Computed values

r²SCAN gives an O atom (bonded to 1 Ga and 3 Zn; 2.95 Å from the defect) at an O vacancy (charge 0; the missing O was bonded to 1 Ga and 2 Zn; nearest metals Ga at 1.5 Å, Zn at 1.5 Å, Zn at 1.9 Å, Ga at 3.0 Å and Zn at 3.3 Å) in amorphous Ga-Zn oxide (Ga:Zn = 1:2) (remark: not checked against measurements; a learned potential made the glass; with the core hole its sign may differ) an initial-state O 1s binding-energy shift (relative to its element's mean in the defect-free film) of 0.72 eV and an initial-state O 1s binding-energy shift (relative to the same atom without the defect) of 0.28 eV.

r²SCAN predicts that an O atom (bonded to 4 Zn; 3.15 Å from the defect) at interstitial H (charge +1; as a hydroxyl; nearest metals Ga at 2.3 Å, Zn at 2.6 Å, Zn at 2.6 Å, Ga at 3.1 Å and Zn at 3.1 Å) in amorphous ternary oxide containing gallium and zinc in a mole ratio of 2 to 1 (remark: not checked against measurements; a learned potential made the glass; without the cell's charged background, about 0.2 eV higher per unit of positive charge; with the core hole its sign may differ) has an initial-state O 1s binding-energy shift (relative to its element's mean in the defect-free film) of -0.12 eV and an initial-state O 1s binding-energy shift (relative to the same atom without the defect) of 0.25 eV.

r²SCAN gives an O atom (bonded to 1 In and 3 Zn; 3.34 Å from the defect) at an O vacancy (charge 0; the missing O was bonded to 2 In, 1 Ga and 1 Zn; nearest metals In at 1.7 Å, Zn at 1.9 Å, Ga at 2.1 Å, In at 2.7 Å and Zn at 3.7 Å) in amorphous oxide with a metal composition of In:Ga:Zn = 2:1:3 (remark: not checked against measurements; a learned potential made the glass; with the core hole its sign may differ) an initial-state O 1s binding-energy shift (relative to its element's mean in the defect-free film) of -0.17 eV and an initial-state O 1s binding-energy shift (relative to the same atom without the defect) of -0.33 eV.

r²SCAN predicts that an O atom (bonded to 3 In; 2.91 Å from the defect) at an O vacancy (charge +2; the missing O was bonded to 4 In; nearest metals In at 2.1 Å, In at 2.2 Å, In at 2.5 Å, In at 2.6 Å and Zn at 3.4 Å) in amorphous oxide with a metal composition of In:Ga:Zn = 10:1:1 (remark: not checked against measurements; a learned potential made the glass; without the cell's charged background, about 0.2 eV higher per unit of positive charge; with the core hole its sign may differ) has an initial-state O 1s binding-energy shift (relative to its element's mean in the defect-free film) of 0.07 eV and an initial-state O 1s binding-energy shift (relative to the same atom without the defect) of 0.21 eV.

r²SCAN predicts that an O atom (bonded to 1 In and 2 Ga; 2.76 Å from the defect) at an O vacancy holding one H (charge +1; as H on metal; the missing O was bonded to 2 Ga and 1 Zn; nearest metals Ga at 1.7 Å, Zn at 2.2 Å, Ga at 2.2 Å, Zn at 2.8 Å and Ga at 3.2 Å) in amorphous oxide with a metal composition of In:Ga:Zn = 2:3:1 (remark: not checked against measurements; a learned potential made the glass; includes a lasting rearrangement of the glass; without the cell's charged background, about 0.2 eV higher per unit of positive charge; with the core hole its sign may differ) has an initial-state O 1s binding-energy shift (relative to its element's mean in the defect-free film) of 0.34 eV and an initial-state O 1s binding-energy shift (relative to the same atom without the defect) of 0.14 eV.

r²SCAN gives an O atom (bonded to 4 In; to 3 In without the defect; 3.28 Å from the defect) at an O vacancy (charge +2; the missing O was bonded to 2 In and 1 Ga; nearest metals Ga at 2.2 Å, In at 2.5 Å, Ga at 2.5 Å, In at 2.9 Å and In at 3.5 Å) in amorphous ternary oxide containing indium and gallium in a mole ratio of 1 to 2 (remark: not checked against measurements; a learned potential made the glass; without the cell's charged background, about 0.2 eV higher per unit of positive charge; with the core hole its sign may differ) an initial-state O 1s binding-energy shift (relative to its element's mean in the defect-free film) of -0.10 eV and an initial-state O 1s binding-energy shift (relative to the same atom without the defect) of 0.23 eV.

r²SCAN gives an O atom (bonded to 1 In and 3 Zn; 3.38 Å from the defect) at an O vacancy holding one H (charge +1; as H on metal; the missing O was bonded to 1 In and 3 Zn; nearest metals Zn at 1.8 Å, Zn at 2.0 Å, In at 2.4 Å, Zn at 2.5 Å and Zn at 3.0 Å) in amorphous ternary oxide containing indium and zinc in a mole ratio of 1 to 3 (remark: not checked against measurements; a learned potential made the glass; without the cell's charged background, about 0.2 eV higher per unit of positive charge; with the core hole its sign may differ) an initial-state O 1s binding-energy shift (relative to its element's mean in the defect-free film) of 0.50 eV and an initial-state O 1s binding-energy shift (relative to the same atom without the defect) of 0.30 eV.

r²SCAN predicts that an O atom (bonded to 3 In and 1 Zn; 2.92 Å from the defect) at an O vacancy with one H 4.6 Å away (charge -1; as H on metal; the missing O was bonded to 3 In and 1 Zn; the metals nearest to the vacant site are In at 1.7 Å, In at 2.3 Å, In at 2.5 Å, In at 2.5 Å and Zn at 3.5 Å) in amorphous ternary oxide containing indium and zinc in a mole ratio of 1 to 1 (remark: not checked against measurements; a learned potential made the glass; it may ionize in a larger cell; metals trap two of the electrons, and in HSE06 such forms are almost never as stable as charge +1; without the cell's charged background, about 0.2 eV higher per unit of positive charge; with the core hole its sign may differ) has an initial-state O 1s binding-energy shift (relative to its element's mean in the defect-free film) of -0.07 eV and an initial-state O 1s binding-energy shift (relative to the same atom without the defect) of -0.06 eV.